With r²SCAN, we obtain for the point defect Cu$_{\mathrm{i}}$ in trigonal CaO$_7$Te$_2$ (P3$_1$21, trigonal) a ΔV$_{rel}$(Cu_i) of 14.6 Å³ and a Cu-induced change in net cell magnetic moment (one atom added) of 0.51 Bohr magnetons.